{"compound": "cubic V8C7", "space_group": "P4332", "system": "interstitial H", "method": "r2SCAN meta-GGA", "E_bind (single H interstitial) [eV]": 0.04, "ΔV_rel(H_i) [Å3]": 0.1, "change in the cell's net magnetic moment due to a single hydrogen interstitial [Bohr magnetons]": 0.00}
{"compound": "hexagonal Cu2ZrSn", "space_group": "P63/mmc", "system": "interstitial H", "method": "r2SCAN meta-GGA", "E_bind (single H interstitial) [eV]": -0.71, "ΔV_rel(H_i) [Å3]": 5.4, "change in the cell's net magnetic moment due to a single hydrogen interstitial [Bohr magnetons]": 0.00}
{"compound": "tetragonal LiPd7As2", "space_group": "I4/mmm", "system": "interstitial H", "method": "r2SCAN meta-GGA", "E_bind (single H interstitial) [eV]": 0.25, "ΔV_rel(H_i) [Å3]": 2.0, "change in the cell's net magnetic moment due to a single hydrogen interstitial [Bohr magnetons]": 0.00}
{"compound": "Cr3Si-type Nb3Rh", "system": "interstitial H", "method": "r2SCAN meta-GGA", "E_bind (single H interstitial) [eV]": 0.02, "ΔV_rel(H_i) [Å3]": 2.7, "change in the cell's net magnetic moment due to a single hydrogen interstitial [Bohr magnetons]": 0.00}
{"compound": "Pd15PtBi4", "space_group": "P4/mmm", "system": "interstitial H", "method": "r2SCAN meta-GGA", "E_bind (single H interstitial) [eV]": 0.13, "ΔV_rel(H_i) [Å3]": 3.8, "change in the cell's net magnetic moment due to a single hydrogen interstitial [Bohr magnetons]": 0.00}
{"compound": "orthorhombic Pt2NiGe", "space_group": "Fmmm", "system": "interstitial H", "method": "r2SCAN meta-GGA", "E_bind (single H interstitial) [eV]": -0.49, "ΔV_rel(H_i) [Å3]": 3.1, "change in the cell's net magnetic moment due to a single hydrogen interstitial [Bohr magnetons]": 0.00}
{"compound": "orthorhombic Ho2Pd3Al9", "space_group": "Cmcm", "system": "interstitial H", "method": "r2SCAN meta-GGA", "remark": "4f moments left out", "E_bind (single H interstitial) [eV]": -0.42, "ΔV_rel(H_i) [Å3]": 2.3, "change in the cell's net magnetic moment due to a single hydrogen interstitial [Bohr magnetons]": 0.00}
{"compound": "ScHf5", "space_group": "P-62m", "system": "interstitial H", "method": "r2SCAN meta-GGA", "E_bind (single H interstitial) [eV]": 0.72, "ΔV_rel(H_i) [Å3]": 3.7, "change in the cell's net magnetic moment due to a single hydrogen interstitial [Bohr magnetons]": 0.00}
{"compound": "orthorhombic CaPdSn", "space_group": "Pnma", "system": "interstitial H", "method": "r2SCAN meta-GGA", "E_bind (single H interstitial) [eV]": 0.07, "ΔV_rel(H_i) [Å3]": 2.1, "change in the cell's net magnetic moment due to a single hydrogen interstitial [Bohr magnetons]": 0.00}
{"compound": "monoclinic Pt3Si", "system": "interstitial H", "method": "r2SCAN meta-GGA", "E_bind (single H interstitial) [eV]": -0.77, "ΔV_rel(H_i) [Å3]": 5.6, "change in the cell's net magnetic moment due to a single hydrogen interstitial [Bohr magnetons]": 0.00}
{"compound": "Ag2CuSbTe4", "space_group": "I-42m", "system": "interstitial H", "method": "r2SCAN+rVV10", "E_bind (single H interstitial) [eV]": -0.39, "ΔV_rel(H_i) [Å3]": -3.0, "change in the cell's net magnetic moment due to a single hydrogen interstitial [Bohr magnetons]": 0.00}
{"compound": "tetragonal In2Se2S", "space_group": "I41md", "system": "interstitial H", "method": "r2SCAN+rVV10", "E_bind (single H interstitial) [eV]": -0.99, "ΔV_rel(H_i) [Å3]": -6.5, "change in the cell's net magnetic moment due to a single hydrogen interstitial [Bohr magnetons]": 1}
{"compound": "cubic Ni8Pd3As4", "space_group": "Fm-3m", "system": "interstitial H", "method": "r2SCAN meta-GGA", "E_bind (single H interstitial) [eV]": -0.09, "ΔV_rel(H_i) [Å3]": 2.6, "change in the cell's net magnetic moment due to a single hydrogen interstitial [Bohr magnetons]": 0.00}
{"compound": "tetragonal ScPd4Au3", "space_group": "I4/mmm", "system": "interstitial H", "method": "r2SCAN meta-GGA", "E_bind (single H interstitial) [eV]": -0.29, "ΔV_rel(H_i) [Å3]": 3.0, "change in the cell's net magnetic moment due to a single hydrogen interstitial [Bohr magnetons]": 0.00}
{"compound": "hexagonal PrMg5", "space_group": "P6/mmm", "system": "interstitial H", "method": "r2SCAN meta-GGA", "remark": "4f moments left out", "E_bind (single H interstitial) [eV]": 0.32, "ΔV_rel(H_i) [Å3]": -1.1, "change in the cell's net magnetic moment due to a single hydrogen interstitial [Bohr magnetons]": 0.00}
{"compound": "monoclinic ordered Hf0.5Zr2.5N2", "space_group": "C2/m", "system": "interstitial H", "method": "r2SCAN meta-GGA", "E_bind (single H interstitial) [eV]": 0.86, "ΔV_rel(H_i) [Å3]": -0.5, "change in the cell's net magnetic moment due to a single hydrogen interstitial [Bohr magnetons]": 0.00}
{"compound": "tetragonal ScMgAl2", "space_group": "P4/mmm", "system": "interstitial H", "method": "r2SCAN meta-GGA", "E_bind (single H interstitial) [eV]": -0.10, "ΔV_rel(H_i) [Å3]": 1.5, "change in the cell's net magnetic moment due to a single hydrogen interstitial [Bohr magnetons]": 0.00}
{"compound": "hexagonal ErPdSn", "space_group": "P-62m", "system": "interstitial H", "method": "r2SCAN meta-GGA", "remark": "4f moments left out", "E_bind (single H interstitial) [eV]": 0.61, "ΔV_rel(H_i) [Å3]": 1.9, "change in the cell's net magnetic moment due to a single hydrogen interstitial [Bohr magnetons]": 0.00}
{"compound": "orthorhombic Ti2NbSn", "space_group": "Cmcm", "system": "interstitial H", "method": "r2SCAN meta-GGA", "E_bind (single H interstitial) [eV]": 0.65, "ΔV_rel(H_i) [Å3]": 1.8, "change in the cell's net magnetic moment due to a single hydrogen interstitial [Bohr magnetons]": 0.00}
{"compound": "TaW3", "space_group": "Fm-3m", "system": "interstitial H", "method": "r2SCAN meta-GGA", "E_bind (single H interstitial) [eV]": -0.36, "ΔV_rel(H_i) [Å3]": 3.1, "change in the cell's net magnetic moment due to a single hydrogen interstitial [Bohr magnetons]": 0.00}
{"compound": "cubic Co10GaB3", "space_group": "Fm-3m", "system": "interstitial H", "method": "r2SCAN meta-GGA", "E_bind (single H interstitial) [eV]": -0.25, "ΔV_rel(H_i) [Å3]": 1.5, "change in the cell's net magnetic moment due to a single hydrogen interstitial [Bohr magnetons]": -0.57, "decrease in total magnetic moment on adding one H atom [Bohr magnetons]": 0.57}
{"compound": "high-temperature BaSiO3", "system": "interstitial H", "method": "r2SCAN meta-GGA", "E_bind (single H interstitial) [eV]": -2.34, "ΔV_rel(H_i) [Å3]": 4.0, "change in the cell's net magnetic moment due to a single hydrogen interstitial [Bohr magnetons]": 1}
{"compound": "CsCl-type CaPd", "space_group": "Pm-3m", "system": "interstitial H", "method": "r2SCAN meta-GGA", "E_bind (single H interstitial) [eV]": 0.55, "ΔV_rel(H_i) [Å3]": 1.7, "change in the cell's net magnetic moment due to a single hydrogen interstitial [Bohr magnetons]": 0.00}
{"compound": "tetragonal Fe8Pt", "space_group": "I4/mmm", "system": "interstitial H", "method": "r2SCAN meta-GGA", "E_bind (single H interstitial) [eV]": -0.12, "ΔV_rel(H_i) [Å3]": 2.9}